Task: estimate the transition-state theory on ωB97M-V//r²SCAN+rVV10 result for the reaction O-H* + HfCp2Cl2 → O-Hf(C5H5)2Cl* + HCl (HfCp2Cl2 = dichlorobis(cyclopentadienyl)hafnium) at a full inhibitor layer of acetylacetone (enol) (bound by Hacac + OH* → C5H7O2* + H2O; 3.3 per nm²) on amorphous HfO<sub>2</sub> with 6.7 OH/nm² (1.19 nm² cell, gas at 10 Pa) (remark: not checked against measurements; from a constrained structure, not a true saddle; one patch of a glass that a learned potential made; with estimated vibrations).
Answer: lg(k/s⁻¹) for the reaction starting from the adsorbed state, 250 °C -20.1

Q: What does transition-state theory on rev-vdW-DF2//r²SCAN+rVV10 give for the reaction Mo(CO)6 → Mo(CO)5* + CO* at a full inhibitor layer of benzaldehyde (bound by benzaldehyde → C7H5O* + ½ H2; 2.0 per nm²), less one molecule per cell, on clean W(110) surface (1.48 nm² cell, gas at 10 Pa) (remark: not checked against measurements; from a constrained structure, not a true saddle; with estimated vibrations)?
A: The lg(k/s⁻¹) for the reaction starting from the adsorbed state, 250 °C is 12.4.

Q: What does transition-state theory on optB88-vdW//r²SCAN+rVV10 give for the reaction SiH3(NiPr2) → SiH2(NiPr2)* + H* (SiH3(NiPr2) = (diisopropylamino)silane) at a full inhibitor layer of aniline (bound by aniline → C6H6N* + ½ H2; 5.4 per nm²), less one molecule per cell, on clean Cu(111) surface (1.48 nm² cell, gas at 10 Pa) (remark: not checked against measurements; from a constrained structure, not a true saddle; with estimated vibrations)?
A: The lg(k/s⁻¹) for the reaction starting from the adsorbed state, 250 °C is -10.0.

Task: estimate the transition-state theory on optB88-vdW//r²SCAN+rVV10 result for the reaction [C2H3O2]* + MoO2Cl2 → Cl* + [C2H3O2]MoO2Cl at a full inhibitor layer of acetic acid (bound by AcOH + NH2* → C2H3O2* + NH3; 4.3 per nm²), less one molecule per cell, on amorphous Si<sub>3</sub>N<sub>4</sub> with surface densities of 4.3 NH<sub>2</sub> and 4.3 NH per nm² (1.16 nm² cell, gas at 10 Pa) (remark: not checked against measurements; from a constrained structure, not a true saddle; its edge-sharing tetrahedra may be unusually reactive; one patch of a glass that a learned potential made; the slab has a lower form; with estimated vibrations).
Answer: lg(k/s⁻¹) for the reaction starting from the adsorbed state, 400 °C -0.9

Q: What does transition-state theory on optB88-vdW//r²SCAN+rVV10 give for the reaction WF6 → WF5* + F* at a full inhibitor layer of acetic acid (bound by AcOH + OH* → C2H3O2* + H2O; 5.4 per nm²) on amorphous Al<sub>2</sub>O<sub>3</sub> with 7.2 OH/nm² (1.11 nm² cell, gas at 10 Pa) (remark: not checked against measurements; from a constrained structure, not a true saddle; one patch of a glass that a learned potential made; the reference layer relaxed to a lower form; the slab has a lower form; with estimated vibrations)?
A: The lg(k/s⁻¹) for the reaction starting from the adsorbed state, 400 °C is -0.2.

Task: estimate the transition-state theory on optB88-vdW//r²SCAN+rVV10 result for the reaction HfCl4 → HfCl3* + Cl* at a full inhibitor layer of butanethiol (bound by BuSH → C4H9S* + H*; 4.4 per nm²), less one molecule per cell, on bare Pnma-NiSi(010) (b < a, c) (1.13 nm² cell, gas at 10 Pa) (remark: not checked against measurements; a higher saddle may lie on the way; other bonds change too; the reference layer relaxed to a lower form; the slab has a lower form; with estimated vibrations).
Answer: lg(k/s⁻¹) for the reaction starting from the adsorbed state, 250 °C 3.4

Task: estimate the transition-state theory on rev-vdW-DF2//r²SCAN+rVV10 result for the reaction toluidine → C7H8N* + H* (by N-H scission, opening one of the surface's Si-O bonds; toluidine = p-toluidine) on methylated amorphous SiO2 (a model of SiOCH), with 2.8 Si-CH3 and 1.4 OH per nm² (1.45 nm² cell, gas at 10 Pa) (remark: this method missed its lab check on sticking probabilities; one patch of a glass that a learned potential made; the slab may have a lower form; with estimated vibrations).
Answer: lg(k/s⁻¹) for the reaction starting from the adsorbed state, 250 °C -5.7

Q: What does transition-state theory on optB88-vdW//r²SCAN+rVV10 give for the reaction InCp → C5H4In* + H* (by C-H scission, with the H going to the surface's N; InCp = (cyclopentadienyl)indium) on bare TiN(100) surface (1.16 nm² cell, gas at 10 Pa) (remark: r2SCAN+rVV10 missed its lab check on sticking probabilities; its electronic state is in doubt; with estimated vibrations)?
A: The lg(k/s⁻¹) for the reaction starting from the adsorbed state, 250 °C is 0.8.

Q: What does transition-state theory on rev-vdW-DF2//r²SCAN+rVV10 give for the reaction O-H* + Ru(tmm)(CO)3 → O-Ru(CO)3(tmm·H)* (Ru(tmm)(CO)3 = tricarbonyl(trimethylenemethane)ruthenium) at a full inhibitor layer of butanal (bound by butanal + H* → C4H9O*; 3.0 per nm²) on hydroxylated monoclinic ZrO2(-111), with 4.5 bridging OH per nm² (1.33 nm² cell, gas at 10 Pa) (remark: not checked against measurements; from a constrained structure, not a true saddle; the true top may be higher; with estimated vibrations)?
A: The lg(k/s⁻¹) for the reaction starting from the adsorbed state, 250 °C is -2.3.

Q: What does transition-state theory on rev-vdW-DF2//r²SCAN+rVV10 give for the reaction Hf(NMe2)4 → Hf(NMe2)3* + NMe2* (Hf(NMe2)4 = tetrakis(dimethylamido)hafnium) at a full inhibitor layer of 3-hexyne (bound by hexyne → C6H9* + ½ H2; 3.3 per nm²) on clean Mo(110) surface (1.54 nm² cell, gas at 10 Pa) (remark: not checked against measurements; a structure isn't fully relaxed; from a constrained structure, not a true saddle; with estimated vibrations)?
A: The lg(k/s⁻¹) for the reaction starting from the adsorbed state, 250 °C is -24.2.

Q: What does transition-state theory on HSE06-D3(BJ)//r²SCAN+rVV10 give for the reaction BuSH → SBu* + H* (by S-H scission; BuSH = butanethiol) on model native oxide of Mo: a-MoO<sub>3</sub>, 4.1 OH nm⁻² (1.46 nm² cell, gas at 10 Pa) (remark: r2SCAN+rVV10 missed its lab check on sticking probabilities; an upper limit; from a constrained structure, not a true saddle; one patch of a glass that a learned potential made; with estimated vibrations)?
A: The lg(k/s⁻¹) for the reaction starting from the adsorbed state, 250 °C is 0.7.

Task: estimate the transition-state theory on optB88-vdW//r²SCAN+rVV10 result for the reaction SiH2Cl2 → SiH2Cl* + Cl* (opening one of the surface's Si-Ge bonds) on Si<sub>0.5</sub>Ge<sub>0.5</sub>(100)-(2×1) slab with one Cl adsorbed on each atom of the surface dimers (1.22 nm² cell, gas at 10 Pa) (remark: r2SCAN+rVV10 missed its lab check on sticking probabilities; a lower path may exist; one random arrangement of the alloy; with estimated vibrations).
Answer: lg(k/s⁻¹) for the reaction starting from the adsorbed state, 250 °C -10.0

Q: What does transition-state theory on rev-vdW-DF2//r²SCAN+rVV10 give for the reaction [C5H6O2]H* + HfCl4 → [C5H6O2]HfCl3* + HCl at a full inhibitor layer of acetylacetone (enol) (bound by Hacac → C5H7O2* + ½ H2; 2.5 per nm²) on bare Ru(0001) (1.57 nm² cell, gas at 10 Pa) (remark: not checked against measurements; with estimated vibrations)?
A: The lg(k/s⁻¹) for the reaction starting from the adsorbed state, 250 °C is 0.7.

Task: estimate the transition-state theory on ωB97M-V//r²SCAN+rVV10 result for the reaction O-H* + MoO2Br2 → O-MoOBr2(OH)* on amorphous Ta2O5 with 4.7 OH per nm² (1.27 nm² cell, gas at 10 Pa) (remark: r2SCAN+rVV10 missed its lab check on sticking probabilities; a higher saddle may lie on the way; includes a surface proton's move; one patch of a glass that a learned potential made; other bonds change too; the slab has a lower form; with estimated vibrations).
Answer: lg(k/s⁻¹) for the reaction starting from the adsorbed state, 250 °C 9.9

Q: What does transition-state theory on HSE06-D3(BJ)//r²SCAN+rVV10 give for the reaction MoCp2H2 → MoH(C5H5)2* + H* (MoCp2H2 = bis(cyclopentadienyl)dihydridomolybdenum) on a-WO<sub>3</sub> surface (4.1 OH nm⁻²) representing the native oxide of tungsten (1.46 nm² cell, gas at 10 Pa) (remark: r2SCAN+rVV10 missed its lab check on sticking probabilities; a higher saddle may lie on the way; an unconfirmed saddle; one patch of a glass that a learned potential made; with estimated vibrations)?
A: The lg(k/s⁻¹) for the reaction starting from the adsorbed state, 250 °C is -1.3.

Q: What does transition-state theory on optB88-vdW//r²SCAN+rVV10 give for the reaction MoCl5 → MoCl4* + Cl* at a full inhibitor layer of butylphosphonic acid (bound by BuPO3H2 + OH* → PC4H10O3* + H2O; 3.4 per nm²) on amorphous TiO<sub>2</sub> with 4.1 OH/nm² (1.46 nm² cell, gas at 10 Pa) (remark: not checked against measurements; a higher saddle may lie on the way; an unconfirmed saddle; one patch of a glass that a learned potential made; with estimated vibrations)?
A: The lg(k/s⁻¹) for the reaction starting from the adsorbed state, 400 °C is 0.2.